First-principles data

Q: What does DFT (PBE) give for Ba2ZrTiO6 [Fm-3m]?
A: The lattice constant a is 8.242 Å, the density is 6.048 g/cm³, the mean distance to the nearest neighbour is 2.197 Å and the mean distance from Ba to its 12 nearest neighbours is 2.914 Å.

Task: estimate the PBE+D3(BJ) result for a Br dopant on a S site (Br_S) (site 7 of 7) in Mo2Ta2S7Se [P3m1] (site fraction 1/21).
Answer: lattice constant a 3.242 Å, lattice constant c 24.36 Å, mean distance from the doped site to its 3 nearest neighbours 2.641 Å and change in volume per atom 0.737 %